Computed values

P63/mmc Ti(10-10) on Fm-3m BaS(100) / r2SCAN+rVV10 (remark: this method failed a lab check: work of separation) / work of separation per unit area 1.62 J/m2
Fm-3m KCl(100) on I4/mmm OsAl2(001) / r2SCAN+rVV10 / work of separation per unit area 0.358 J/m2 / d_min (film–substrate) 2.99 Å / interface dipole barrier -1.73 eV
film of ZnS(110) (F-43m) on BeSe(100) (F-43m), coincidence cell 2 / r2SCAN+rVV10 / work of separation per unit area 0.503 J/m2 / d_min (film–substrate) 2.11 Å / interface dipole barrier -0.269 eV
film of CdS(10-10) (P6_3mc) on BaS3(101) (P-42_1m), coincidence cell 2 / r2SCAN+rVV10 / work of separation per unit area 0.600 J/m2 / d_min (film–substrate) 2.64 Å / interface dipole barrier 1.25 eV
P63/mmc Sr(0001) on I4/mmm TiAl3(112) / r2SCAN+rVV10 / work of separation per unit area 1.56 J/m2 / d_min (film–substrate) 3.08 Å / work function difference (Sr minus TiAl3) -1.41 eV
film of GaAs(110) (F-43m) on CaSnO3(001) (Pnma) / r2SCAN+rVV10 / work of separation per unit area 1.32 J/m2 / d_min (film–substrate) 1.96 Å / interface dipole barrier 1.16 eV
film of Al(111) (Fm-3m) on MgTa2O6(101) (P4_2/mnm), coincidence cell 2 / r2SCAN+rVV10 (remark: this method failed a lab check: work of separation) / work of separation per unit area 0.760 J/m2
film of Ti(0001) (P6_3/mmc) on LaAlO3(0001) (R-3c), coincidence cell 3 / r2SCAN+rVV10 (remark: this method failed a lab check: work of separation) / work of separation per unit area 2.26 J/m2
film of ScS(100) (Fm-3m) on ZnS(100) (F-43m), coincidence cell 2 / r2SCAN+rVV10 (remark: this method failed a lab check: work of separation) / work of separation per unit area 1.19 J/m2
film of Li2CeN2(0001) (P-3m1) on InSe(0001) (R3m) / r2SCAN+rVV10 / work of separation per unit area 0.403 J/m2 / d_min (film–substrate) 2.62 Å / interface dipole barrier -1.66 eV
film of ZnSb2O6(101) (P4_2/mnm) on TeO3(01-12) (R-3c), coincidence cell 2 / r2SCAN+rVV10 / work of separation per unit area 2.27 J/m2 / d_min (film–substrate) 1.92 Å / interface dipole barrier -1.12 eV
Fm-3m BaF2(110) on P-3m1 TiS2(0001), fit 2 / r2SCAN+rVV10 / work of separation per unit area 0.255 J/m2 / d_min (film–substrate) 3.06 Å / interface dipole barrier -0.489 eV
film of GaAs(111)A (F-43m) on Sb2TeSe2(0001) (R3m), coincidence cell 2 / r2SCAN+rVV10 / work of separation per unit area 0.419 J/m2 / d_min (film–substrate) 3.04 Å
film of BaSe(100) (Fm-3m) on Li2AgSb(100) (F-43m) / r2SCAN+rVV10 / work of separation per unit area 0.834 J/m2 / d_min (film–substrate) 2.75 Å / interface dipole barrier -1.15 eV
film of MgO(100) (Fm-3m) on K2PtS2(011) (Immm) / r2SCAN+rVV10 / work of separation per unit area 0.396 J/m2 / d_min (film–substrate) 2.89 Å / interface dipole barrier 0.598 eV
film of MgF2(100) (P4_2/mnm) on Ba3W2O9(11-23) (R-3c), coincidence cell 2 / r2SCAN+rVV10 / work of separation per unit area 0.702 J/m2 / d_min (film–substrate) 2.00 Å / interface dipole barrier 1.04 eV